First-principles data

Co4FeMn [P6/mmm], +2.4% uniaxial strain along [0001]; MEAM (force field); volume 11 Å³/atom